Calculated properties

AlGaNAs (P2221, #17), biaxial ε_∥ = +2%, (010) plane by r2SCAN -> volume per atom 16.3 Å3/atom
Pb3Hf2ZrO9 (P3m1) by r2SCAN -> volume per atom 14.5 Å3/atom
Mo2SSe2Te (R3m), +1.2% biaxial strain in the (0001) plane by r2SCAN+D3(BJ) -> volume per atom 21.2 Å3/atom
ordered In0.5Ga0.5N (I-42d, #122) by PBEsol -> volume per atom 13.2 Å3/atom
Hf2Ti2O (P4/mmm), +2% uniaxial strain along [110] by rSCAN -> volume per atom 16.2 Å3/atom
Zn2Cd4Se5Te (P3m1, #156), at a pressure of 2 GPa by PET-OMat-S (machine-learned potential) -> volume per atom 27.7 Å3/atom
FeLiCl6 (P-1, #2) by r2SCAN -> volume per atom 21.4 Å3/atom
Ge5Sn (Imm2, #44) by r2SCAN -> volume per atom 24.7 Å3/atom
CoTi2Si (F-43m, #216) by PBEsol -> volume per atom 13.1 Å3/atom
BTe (Fmm2, #42) by PET-MAD-S 1.6+D3(BJ) (machine-learned potential) -> volume per atom 20.9 Å3/atom
Zn3Rh2La (P6/mmm, #191) by r2SCAN -> volume per atom 17.4 Å3/atom
NbLi2AsO6 (R-3, #148) by SevenNet-0 (machine-learned potential) -> volume per atom 10.0 Å3/atom